## freestanding 2H-phase WSe₂ monolayer with one W atom replaced by Re under 2% in-plane biaxial tension
r2SCAN+rVV10+SOC results
remark: such values missed their lab check
transition level ε(+1/0) measured from the VBM: 0.63 eV
transition level ε(+1/0) measured down from the CBM: 0.53 eV
ε(+1/0) − E_vac: -4.54 eV
transition level ε(0/-1) measured from the VBM: 1.42 eV
transition level ε(0/-1) measured down from the CBM: -0.25 eV
ε(0/-1) − E_vac: -3.75 eV

## baddeleyite (ZrO₂), interstitial P
G0W0 from r2SCAN + r2SCAN relaxation energies results
remark: a lower state may be missing; an unsure finite-size correction; the host's gap may be too narrow; not converged with the cell's size; not checked against measurements
transition level ε(+5/+3) measured from the VBM: 2.43 eV

## 3C-SiC [F-43m], vanadium (V, which isn't a vacancy) on C's site
DD-RSH-CAM results
remark: less sure for a partly filled d or f shell; this method missed its lab check
transition level ε(+3/+2) measured from the VBM: 0.74 eV
transition level ε(+3/+2) measured down from the CBM: 1.71 eV
transition level ε(+2/+1) measured from the VBM: 1.40 eV
transition level ε(+2/+1) measured down from the CBM: 1.05 eV
transition level ε(+1/0) measured from the VBM: 1.97 eV
transition level ε(+1/0) measured down from the CBM: 0.47 eV

## a vacancy of Te beside a vacancy of Te in the same plane in free-standing monolayer GaTe
r2SCAN+rVV10 results
remark: such values missed their lab check
transition level ε(-1/-2) measured from the VBM: 1.80 eV
transition level ε(-1/-2) measured down from the CBM: 0.04 eV
ε(-1/-2) − E_vac: -3.73 eV

## cubic BAs, Ge replacing As
HSE06 results
remark: may be too deep; not checked against measurements
transition level ε(0/-1) measured from the VBM: 0.24 eV
transition level ε(0/-1) measured down from the CBM: 1.59 eV

## wurtzite ZnO [P63mc], interstitial Au
DD-RSH-CAM + a hydrogenic model with r2SCAN's band mass results
remark: a lower state may be missing; spin-orbit coupling matters here, and is left out; less sure for a partly filled d or f shell; the host's gap may be too wide; this method missed its lab check
transition level ε(+1/0) measured from the VBM: 3.91 eV
transition level ε(+1/0) measured down from the CBM: 0.03 eV

## Ge substitutional at the S site of freestanding single-layer 1T-SnS₂
dielectric-dependent range-separated hybrid r2SCAN results
remark: such values missed their lab check
transition level ε(-1/-2) measured from the VBM: 3.22 eV
transition level ε(-1/-2) measured down from the CBM: 0.36 eV
ε(-1/-2) − E_vac: -4.80 eV

## N on O's site in amorphous InGaZnO4, at an O site originally bonded to Ga at 1.93 Å, Zn at 1.95 Å, Ga at 1.97 Å
r2SCAN results
remark: a learned potential made the glass; not checked against measurements, and a related check on crystals missed; one site in one model; includes a lasting rearrangement of the glass
transition level ε(+1/-1) measured from the VBM: 1.10 eV

## c-Si, Cr at a substitutional site, net magnetization 2 μB (q = 0), 3 μB (q = -1)
HISS results
remark: may be a broken-symmetry spin state; this method missed its lab check
transition level ε(0/-1) measured from the VBM: 1.04 eV
transition level ε(0/-1) measured down from the CBM: 0.38 eV

## CuAu-I ordered InGaAs2 [P-4m2], As on Ga's site, an ordered alloy, in its lowest form at each charge
r2SCAN results
remark: one charge would lose its carrier to a band; not checked against measurements
transition level ε(+2/+1) measured from the VBM: 0.00 eV
pressure derivative of the (+2/+1) level position above the valence-band maximum: 4 meV/GPa
pressure coefficient of the (+2/+1) transition level relative to the conduction band, as depth below the CBM: 92 meV/GPa

## rutile SnO₂ [P4₂/mnm], Al replacing Sn, most stable geometry for each charge state
HSE06 results
remark: not checked against measurements
transition level ε(0/-1) measured from the VBM: 0.75 eV
pressure derivative of the (0/-1) level position above the valence-band maximum: -4 meV/GPa
pressure coefficient of the (0/-1) transition level relative to the conduction band, as depth below the CBM: 59 meV/GPa

## GaAl₇N₈ [Cm], Ta replacing Al, ordered alloy, Wyckoff position 4b, coordinated by 4 N at an average distance of 1.89 Å
HSE06 results
remark: spin-orbit coupling matters here, and is left out; less sure for a partly filled d or f shell; a charge may not be stable; the host's gap may be too narrow
transition level ε(0/-1) measured from the VBM: 5.19 eV
transition level ε(0/-1) measured down from the CBM: 0.04 eV

## wurtzite InN [P63mc], As on In's site
HSE06 + a hydrogenic model with r2SCAN's band mass results
remark: an unsure finite-size correction; this method missed its lab check
transition level ε(+2/+1) measured from the VBM: 0.66 eV
transition level ε(+2/+1) measured down from the CBM: 0.02 eV
transition level ε(+1/0) measured from the VBM: 0.68 eV
transition level ε(+1/0) measured down from the CBM: 0.00 eV

## Al₇BN₈ [Cm], Ta replacing Al, ordered alloy, Wyckoff position 4b, coordinated by 4 N at an average distance of 1.90 Å
r2SCAN with HSE06 band edges results
remark: spin-orbit coupling matters here, and is left out; less sure for a partly filled d or f shell; a charge may not be stable; the carriers may be the host's own; the host's gap may be too narrow
transition level ε(-1/-3) measured from the VBM: 5.02 eV
transition level ε(-1/-3) measured down from the CBM: 0.06 eV

## monoclinic As2Se3 [P21/c], interstitial H
DD-RSH-CAM results
remark: a lower state may be missing; this method missed its lab check
transition level ε(+1/-1) measured from the VBM: 1.21 eV
transition level ε(+1/-1) measured down from the CBM: 0.97 eV

## alpha-GeTe [R3m], Re replacing Ge
HSE06 results
remark: spin-orbit coupling matters here, and is left out; less sure for a partly filled d or f shell; a charge may not be stable; this method missed its lab check
transition level ε(+2/+1) measured from the VBM: 0.17 eV
transition level ε(+2/+1) measured down from the CBM: 0.56 eV
transition level ε(+1/0) measured from the VBM: 0.34 eV
transition level ε(+1/0) measured down from the CBM: 0.39 eV
transition level ε(0/-1) measured from the VBM: 0.58 eV
transition level ε(0/-1) measured down from the CBM: 0.15 eV

## diamond-cubic Ge [Fd-3m], H on Ge's site
HSE06 results
remark: an unsure finite-size correction; a charge may not be stable; spin-orbit coupling matters here, and is left out; may be too deep; this method missed its lab check
transition level ε(-2/-3) measured from the VBM: 0.58 eV
transition level ε(-2/-3) measured down from the CBM: 0.18 eV

## oxygen interstitial (O_i) in amorphous Ga-Zn oxide with Ga:Zn = 5:1, where at net charge 0 the defect is a peroxide dumbbell, its two O ends bound to Ga at 1.94/2.03 Å and 1.91/2.08 Å respectively
HSE06 results
remark: a learned potential made the glass; not checked against measurements, and a related check on crystals missed; one site in one model
transition level ε(0/-2) measured from the VBM: 1.51 eV

## an adatom of P on free-standing monolayer 2H-MoTe2
dielectric-dependent range-separated hybrid r2SCAN results
remark: such values missed their lab check
transition level ε(+2/+1) measured from the VBM: -0.15 eV
transition level ε(+2/+1) measured down from the CBM: 2.05 eV
ε(+2/+1) − E_vac: -5.55 eV
transition level ε(+1/0) measured from the VBM: 0.34 eV
transition level ε(+1/0) measured down from the CBM: 1.56 eV
ε(+1/0) − E_vac: -5.06 eV

## vacancy of Hf beside a vacancy of S in free-standing monolayer 1T-HfS2
HSE06 results
remark: one charge is never the lowest in HSE06 (negative U); such values missed their lab check
transition level ε(+2/+1) measured from the VBM: 0.97 eV
transition level ε(+2/+1) measured down from the CBM: 1.21 eV
ε(+2/+1) − E_vac: -6.09 eV
transition level ε(+1/0) measured from the VBM: 0.17 eV
transition level ε(+1/0) measured down from the CBM: 2.01 eV
ε(+1/0) − E_vac: -6.89 eV

## Se_Sn in free-standing puckered monolayer SnSe
r2SCAN+rVV10+SOC results
remark: one charge is never the lowest in HSE06 (negative U); such values missed their lab check
transition level ε(+2/+1) measured from the VBM: -0.26 eV
transition level ε(+2/+1) measured down from the CBM: 1.56 eV
ε(+2/+1) − E_vac: -4.90 eV

## YAG (Y3Al5O12) [Ia-3d], interstitial N
r2SCAN with HSE06 band edges results
remark: a lower state may be missing; the host's gap may be too narrow
transition level ε(0/-1) measured from the VBM: 3.41 eV
transition level ε(0/-1) measured down from the CBM: 2.84 eV
transition level ε(-1/-3) measured from the VBM: 4.64 eV
transition level ε(-1/-3) measured down from the CBM: 1.61 eV

## In₃AlAs₄ [P4̄3m], interstitial Ru, chemically ordered alloy
HSE06 results
remark: a lower state may be missing; spin-orbit coupling matters here, and is left out; less sure for a partly filled d or f shell; a charge may not be stable; this method missed its lab check
transition level ε(+2/+1) measured from the VBM: 0.30 eV
transition level ε(+2/+1) measured down from the CBM: 0.74 eV

## wurtzite GaN, interstitial C
r2SCAN with HSE06 band edges results
remark: a lower state may be missing; a charge may not be stable; an unsure finite-size correction; the host's gap may be too narrow
transition level ε(+4/+2) measured from the VBM: 0.24 eV
transition level ε(+4/+2) measured down from the CBM: 2.97 eV